With harmonic transition-state theory on r2SCAN+rVV10//rev-vdW-DF2, we obtain for the reaction Ti(CH3CH(CH3)O)4* → Ti(CH3CH(CH3)O)3(CH3C(CH3)O)* + H* on Si-terminated C54-TiSi2(111) precovered with 17.6 Ti per nm² (1.82 nm² cell) (remark: the same calculation in rev-vdW-DF2 missed its lab check on clean surfaces' barriers; the surface itself rearranges; may include the slab's own magnetism; only an estimate, as no saddle converged; may be too fast, as any rise to the separated fragments isn't counted) a log10 of the reaction probability per incident gas molecule at 300 °C of 0.0.
Calculations on the product complex of the gas-phase ligand exchange Nb((CH3)3CN)(N(CH3)2)3 + Al(CH3)2Cl → Nb((CH3)3CN)(N(CH3)2)2Cl + Al(N(CH3)2)(CH3)2 (spin singlet) with r2SCAN-D4//ωB97X-D3(BJ) (remark: not checked against measurements) yield an enthalpy relative to the separated reactants at 298 K of -191.7 kJ/mol.
With r2SCAN+rVV10//rev-vdW-DF2, we obtain for the elementary step MoO2Br2* → MoO2Br* + Br* on NH-covered Mo(321) with 12.6 preadsorbed NH per nm² (surface cell area 1.11 nm²) (remark: the same calculation in rev-vdW-DF2 missed its lab check on clean surfaces' barriers; the clean surface's value is doubtful) a change in apparent activation energy relative to the clean surface, both measured from the gas phase of 3.04 eV.
With HSE06 ΔSCF on r2SCAN+rVV10 geometries, we obtain for a Cl atom (bonded to Si, and to Al of the surface; Cl-Si 2.09 Å, Cl-surface Al 2.38 Å) of intact adsorbed SiCl4 on AlN(0001) with a 3:4 ratio of adsorbed F to top-layer Al (surface concentration Γ = 1.00 nm⁻²) (remark: not checked against measurements; the slab has an unscreened polarization field; at best metastable, as a reacted form is lower; a bond of the surface opens) a Cl 2p3/2 BE shift (reference: Cl attached to Si in SiCl4 vapor) of 0.38 eV.
With transition-state theory on r2SCAN+rVV10, we obtain for an isolated Cl adatom on Mg(0001) (remark: this method missed its lab check on barriers) a single-path hopping rate in the most favourable direction at 25 °C of 2.5e+09 s⁻¹, a single-path hopping rate in the most favourable direction at 100 °C of 1e+10 s⁻¹, a single-path hopping rate in the most favourable direction at 250 °C of 5e+10 s⁻¹ and a single-path hopping rate in the most favourable direction at 400 °C of 1.2e+11 s⁻¹.
With r2SCAN-D4//ωB97X-D3(BJ), we obtain for the gas-phase reaction Ru(cyclo[CHCHCHCHN])(EtCp) + Si(OH)3(Si(OH)3) → Ru(Si(OH)3)(EtCp) + Si(OH)3(cyclo[NCHCHCHCH]) (second reactant: a molecular model of an oxygen vacancy, which is an Si-Si bond; surface modeled: silica) (remark: not checked against measurements; the new group bends back onto the metal, which a surface may not allow) an enthalpy change from reactants to products at 298 K of 131.6 kJ/mol.
With RPBE on r2SCAN geometries, we obtain for In replacing Os in cubic AlOs (space group No. 221) (remark: not checked against measurements) a solution energy of In relative to bulk In and bulk Os of 1.34 eV.
Calculations on a surface O atom (bonded to 3 La, and to Mo of the adsorbate; 0.3 Å below the adsorbate-free surface's top heavy atom) beside intact adsorbed MoF6 on hydroxylated hexagonal La2O3(0001) (10.0 OH/nm²) (surface concentration Γ = 0.83 nm⁻²) with r2SCAN+rVV10 (remark: one of several forms of this termination; the surface is metastable, as it has a lower form; a bond of the surface opens) yield a shortest O–La bond length of 2.70 Å, a largest bonded O–La distance of 3.05 Å and a r(O_surf–Mo_ads) of 1.76 Å.
Calculations on a pair made of Zn replacing Sn and N replacing O in tetragonal rutile tin(IV) oxide (charge -2, spin 1/2, about C2v symmetry, nucleus: Zn with 1 N at 2.06 Å and 5 O at 2.06 to 2.14 Å, part of the defect, 2.06 Å from the atom with the most spin) with r2SCAN on HSE06 geometries (remark: the sign means little, as η is near 1) yield a ⁶⁷Zn quadrupolar coupling constant C_Q of 15.1 MHz.
Calculations on Sc transport along the coincidence interface of Ru(0001) with TiN(111), Ti-terminated (16:13 surface unit cells, twist angle 13.9°, in-plane strain in TiN of 0.3% and 0.3%) with r2SCAN (remark: this method missed its lab check; an idealized interface) yield a Q = E_f + E_m along [2-1-10] (E_f = 0 if no defect must form) of 3.99 eV, a Q = E_f + E_m along [01-10] (E_f = 0 if no defect must form) of 3.99 eV, a minimum activation energy over directions, referenced to bulk diffusion of -0.82 eV and an activation energy in the easiest direction minus the bulk value, plus the segregation energy of -1.16 eV.
With r2SCAN, we obtain for Cu replacing Cd in sphalerite-type cadmium(II) telluride (charge -1, atom: Te with 1 Cu at 2.61 Å and 3 Cd at 2.82 Å, 2.6 Å from the defect) a net Bader charge on Te in the ground state of -0.55 e and a change in Te Bader charge relative to the perfect crystal of 0.06 e.
Calculations on a surface Ta atom (bonded to 10 Ta, and to 3 O of the adsorbate; 0.3 Å above the adsorbate-free surface's top heavy atom) beside reacted RuO4 (split into ORu (on Ta) and 3 × O (on Ta)) on clean Ta(110) surface (surface concentration Γ = 0.81 nm⁻²) with RPBE ΔSCF on r2SCAN+rVV10 geometries (remark: its lab check passed, but had no case like this; other products may be lower) yield a Ta 4f7/2 core-level binding energy (CLBE, Fermi-level reference, aligned to one measured peak) of 23.26 eV and a Ta 4f7/2 core-level shift with respect to the substrate line of 1.70 eV.